With RPA@r2SCAN, we obtain for tetragonal ZrPdPtSi2 (I-4m2) a mixing enthalpy with respect to I4/mmm ZrPt2Si2 and I4/mmm ZrPd2Si2 of -13.29 meV per atom.